DFT results

## NaSrCaInBr6 in R3, on the lattice of NaCaCdInBr6
r2SCAN+SOC results
theoretical min. direct gap: 3.348 eV